Compound, Case, Method, Remark, Result
Si(001)-(2×1) with spectator H adatoms and a single C atom in the closest equivalent top-layer site without a direct bond to the reaction site, "reaction Cl* + H* → HCl(g) (recombinative desorption) at the two atoms of one dimer (Si-Cl and Si-H), cell cross-section 2.36 nm² parallel to the surface", HSE06-D3(BJ)//r2SCAN+rVV10, not checked against measurements, "reaction energy (to the separated products) 2.98 eV; reaction energy (to the adsorbed products, before desorption) 2.68 eV; desorption energy of the gaseous product 0.30 eV"
dissociation of adsorbed cyclo[CH(SiCl3)CHCHCHCH] into adsorbed Cp and SiCl3 on the Si-terminated C49-TiSi2(021) surface (lattice parameters a < c < b), -, optB88-vdW//rev-vdW-DF2, not checked against measurements, reaction energy (each species adsorbed separately) -0.18 eV
bond scission of adsorbed CH3CHCH that gives CH3CHC* and H* on cobalt (0001), -, optB88-vdW//rev-vdW-DF2, not checked against measurements, reaction energy (each species adsorbed separately) -0.30 eV
amorphous hydrogenated silicon-rich nitride (SiN:H) with 13 atomic percent hydrogen (simulation cell Si52N56H16), "reaction Si-Si + H2O → Si-OH + H-Si of one molecule with one Si-Si bond, mean of representative bonds, n = 3", rev-vdW-DF2 on r2SCAN+rVV10 geometries, the same calculation in r2SCAN+rVV10 missed its lab check on reaction energies; the glass is a bond-switching model; many such bonds gave no path; at some sites the attacked bond doesn't fully break, "reaction energy (from the free gas and the empty glass, negative if favourable) 0.19 eV"
reaction Ta(N(CH3)2)3(NH3)* → Ta(N(CH3)2)3(NH2)* + H* on N-terminated ε-TaN(10-11), -, RPBE//rev-vdW-DF2, this method puts whole depositions too far uphill, reaction energy (each species adsorbed separately) -1.55 eV
dissociation of adsorbed SiF into adsorbed F and adsorbed Si on the Si-terminated NbSi2(10-12) surface, -, rev-vdW-DF2, not checked against measurements, reaction energy (each species adsorbed separately) 0.30 eV
non-crystalline Si3N4 with surface concentrations [NH2] = 4.3 nm⁻² and [NH] = 4.3 nm⁻², "etch step (*N)SiF3 + HF(g) + NH3(g) → *NH + NH3(g) + SiF4(g) (HF breaking the last Si-N back bond, with NH3 as the proton's relay; once the site has reacted with 2 HF; the site also has a dative bond to *NH2), target Si starting with three Si–F bonds (1.61, 1.61, 1.63 Å) and two Si–N bonds (1.73, 2.15 Å), 1.73 Å bond severed, in-plane cell area 1.16 nm²", HSE06-D3(BJ)//r2SCAN+rVV10, "not checked against measurements; its edge-sharing tetrahedra may be unusually reactive; one patch of a glass that a learned potential made; one site of one small amorphous model; the surface is metastable, as it has a lower form", reaction energy (from the separated reactants to the separated products) -0.39 eV
reaction NH* + O* → OH* + N* on Al-terminated Al3Ti(110), -, optB88-vdW//rev-vdW-DF2, not checked against measurements, reaction energy (each species adsorbed separately) 1.18 eV
acac* + HCOOH* → Hacac* + HCOO* on Rh(111), "Hacac: acetylacetone (enol), acac: acetylacetonate", r2SCAN+rVV10//rev-vdW-DF2, not checked against measurements; the slab's lower magnetic state isn't used, reaction energy (each species adsorbed separately) -0.61 eV
"loss of one F atom from adsorbed PF2 to the Ni/Si-terminated NiSi(111) surface, leaving PF* and F*", -, rev-vdW-DF2, not checked against measurements, reaction energy (each species adsorbed separately) -1.45 eV
cyclo[C(C)CCHCHCH]* → CCHCHCHCC* on Ir(211), -, rev-vdW-DF2, not checked against measurements, reaction energy (each species adsorbed separately) 0.02 eV
clean Ru(0001), "reaction Ti(NMe2)4 → C8H23N4Ti* + H* (by C-H scission; Ti(NMe2)4 = tetrakis(dimethylamido)titanium) at a full inhibitor layer of (dimethylamino)trimethylsilane (bound by SiMe3(NMe2) → SiC5H14N* + ½ H2; 1.9 per nm²), less one molecule per cell,, cell footprint 1.57 nm²", optB88-vdW//r2SCAN+rVV10, "not checked against measurements; the inhibitors move aside, over an unknown barrier", reaction energy (from the separated reactants to the adsorbed products) -2.69 eV
bond scission of adsorbed CH3NH2 that gives CH3* and NH2* on the Al-terminated (110) surface of Al3Ta, -, optB88-vdW//rev-vdW-DF2, not checked against measurements, reaction energy (each species adsorbed separately) -0.92 eV
amorphous Al2O3 with 7.2×10¹⁴ OH/cm², "reaction [C2H3O2]* + MoOCl4 → Cl* + [C2H3O2]MoOCl3* at a full inhibitor layer of acetic acid (bound by AcOH + OH* → C2H3O2* + H2O; 5.4 per nm²), cell footprint 1.11 nm²", HSE06-D3(BJ)//r2SCAN+rVV10, not checked against measurements; one patch of a glass that a learned potential made; other bonds change too; the reference layer relaxed to a lower form; the slab has a lower form, reaction energy (from the separated reactants to the adsorbed products) 0.47 eV
"Si0.5Ge0.5(100)-(2×1), with one H on each dimer atom", "etch step H(g) → H (on the site's own Si), with the surface's Ge-Si (the named bond) parted (the first reaction of H• near the Si-Ge back bond of (*Ge)2SiH2; once the site has reacted with 1 H2), initial first coordination shell of one Si: H at 1.49, 1.49 Å and Ge at 2.38, 2.38 Å, in-plane cell area 1.22 nm²", RPBE//r2SCAN+rVV10, not checked against measurements; its electronic state is in doubt; one random arrangement of the alloy, reaction energy (from the separated reactants to the product) -1.22 eV
surface step Ti(CH3)(NH2)Cl3* + H* → Ti(NH2)Cl3* + CH4* on the N/Ti-terminated (100) face of TiN, -, rev-vdW-DF2, this method puts whole depositions too far uphill, reaction energy (each species adsorbed separately) -1.51 eV
amorphous SiO2 network averaging 1/6 OH group per Si atom (model stoichiometry Si36O75H6), "reaction Si-O + HF → Si-F + H-O of one molecule with one Si-O bond, one typical bond, r = 1.61 Å, θ(Si–O–Si) = 156°, nearest neighbors of attacked Si: 4 O, of leaving O: 2 Si", rev-vdW-DF2 on r2SCAN+rVV10 geometries, the same calculation in r2SCAN+rVV10 missed its lab check on reaction energies; the glass is a bond-switching model; the attacked bond doesn't fully break, "reaction energy (from the free gas and the empty glass, negative if favourable) 0.04 eV"
elementary step AlHCl* + * → AlH* + Cl* on RuAl(100) with Al termination, -, RPBE//rev-vdW-DF2, this method puts whole depositions too far uphill, reaction energy (each species adsorbed separately) 0.04 eV
H-passivated Ge(100)-2×1 with each dimer atom bonded to one H, "reaction Ge-H* + PH3 → Ge-PH2* + H2, cell footprint 1.28 nm²", rev-vdW-DF2//r2SCAN+rVV10, not checked against measurements, reaction energy (from the separated reactants to the adsorbed products) -0.39 eV; reaction energy (from the separated reactants to the separated products) -0.37 eV; desorption energy of the gaseous product 0.02 eV
the reaction CH3CNC(CH3)NC(CH2)CH2* → CH2C(CH2)NC(CH3)NCCH2* + H* on Ni-terminated δ-Ni2Si(100) (axes b < a < c), -, RPBE//rev-vdW-DF2, not checked against measurements, reaction energy (each species adsorbed separately) 0.36 eV
(0001) surface of LaF3, "ligand transfer F* + Al(CH3)3 → CH3* + AlF(CH3)2, which hands CH3 to a top La atom (originally bonded to 9 F), simulation cell with a 1.33 nm² cross-section parallel to the surface", ωB97M-V//r2SCAN+rVV10, not checked against measurements; the ligand ends on another atom, reaction energy (from the separated reactants to the separated products) 0.87 eV; desorption energy of the gaseous product 1.14 eV
non-crystalline Ta2O5, "reaction Ta-O + NH3 → Ta-NH2 + H-O of one molecule with one Ta-O bond, single reaction site picked for a low TS: breaking bond 2.04 Å, first shell of attacked Ta 6 O, first shell of leaving O 2 Ta, angle at leaving atom 159°", PBE0-D3(BJ) on r2SCAN+rVV10 geometries, the same calculation in r2SCAN+rVV10 missed its lab check on reaction energies; a learned potential made the glass; other bonds change too; the search is unsure in glasses with a metal; the attacked bond doesn't fully break; includes a lasting rearrangement of the glass, "reaction energy (from the free gas and the empty glass, negative if favourable) -0.20 eV"
Mo(OH)Cl4(a) → MoCl4(a) + OH(a) on the molybdenum (110) surface, -, r2SCAN+rVV10//rev-vdW-DF2, this method puts whole depositions too far uphill, reaction energy (each species adsorbed separately) -1.11 eV
W(110) with 8.0×10¹⁴ cm⁻² F adsorbed on the terrace, "etch step *WO2 + *F → WO2F(g) (the W is an adatom, and takes F from the terrace), simulation cell with a 1.13 nm² cross-section parallel to the surface", RPBE//r2SCAN+rVV10, not checked against measurements, "reaction energy (to the adsorbed products, before desorption) -0.07 eV; reaction energy (to the adsorbed product in its lowest form found) -0.56 eV"
the reaction SiI2* → SiI* + I* on Co/Si-terminated CoSi(100), -, r2SCAN+rVV10//rev-vdW-DF2, not checked against measurements; the slab's lower magnetic state isn't used, reaction energy (each species adsorbed separately) 0.06 eV
clean InN(0001)-2×2 with In adatoms, "reaction H2(g) → H* + H* (dissociative adsorption; H goes to the In adatom and H to the In rest atom) at an adatom and the nearest rest atom (bare In and bare In), 1.30 nm² cell", r2SCAN+rVV10, not checked against measurements; the path was followed in a higher electronic state, reaction energy (from the separated reactants to the product) -0.71 eV
otherwise H-covered GaN(0001), "reaction CH3* + H* → CH4(g) (recombinative desorption) at two neighbouring top atoms (Al-CH3 and Ga-H), H on three top atoms in four, 1.05 nm² cell", RPBE//r2SCAN+rVV10, not checked against measurements, reaction energy (to the separated products) 1.35 eV
Mo(NH)I4*-to-Mo(HI)NI3* conversion on Mo/N-terminated beta-Mo2N(001), -, optB88-vdW//rev-vdW-DF2, "this method puts whole depositions too far uphill; a pose with a barely broken bond is lower; close to its periodic image, so may depend on the cell's size; a bond is so stretched that an adsorbate may be little more than its pieces", reaction energy (each species adsorbed separately) 1.81 eV
α-cristobalite SiO2(101) with 4.9 single Si-OH groups per nm², "reaction O-Ta(NMe2)4* + H → O-Ta(NMe2)3* + HNMe2 (ligand's removal by a hydrogen atom; following O-H* + Ta(NMe2)5 → O-Ta(NMe2)4* + HNMe2; the grafted Ta is bonded to one O of the surface), cell cross-section 1.63 nm² parallel to the surface", RPBE//r2SCAN+rVV10, not checked against measurements; other bonds change too, "reaction energy (from the separated reactants to the separated products) -1.89 eV; reaction energy (from the separated reactants to the adsorbed products, before desorption) -1.67 eV; desorption energy of the gaseous product -0.23 eV"
the reaction MoI* + H* → Mo* + HI* on Si-terminated Mo3Si(110), -, RPBE//rev-vdW-DF2, this method puts whole depositions too far uphill, reaction energy (each species adsorbed separately) 1.78 eV
"RhH(PF3)(ads) → Rh(PF3)(ads) + H(ads) on Si-terminated RhSi(011) (MnP type, axes b < a < c)", -, RPBE//rev-vdW-DF2, this method puts whole depositions too far uphill, reaction energy (each species adsorbed separately) 0.14 eV
amorphous HfO2 with 6.7×10¹⁴ OH/cm², "reaction [C4H9O3P]H* + Hf(OtBu)4 → [C4H9O3P]Hf(OtBu)3* + tBuOH (Hf(OtBu)4 = tetrakis(tert-butoxo)hafnium) at a full inhibitor layer of butylphosphonic acid (bound by BuPO3H2 + OH* → PC4H10O3* + H2O; 3.3 per nm²), less one molecule per cell,, cell footprint 1.19 nm²", r2SCAN+rVV10, not checked against measurements; one patch of a glass that a learned potential made; other bonds change too, reaction energy (from the separated reactants to the adsorbed products) -1.15 eV; reaction energy (from the separated reactants to the separated products) -0.34 eV